First-principles data

Q: What does DFT (r2SCAN) give for the (110) surface of ZrPdAg (space group I4mm) (7.4 Å film)?
A: The surface formation energy is 1.48 J/m².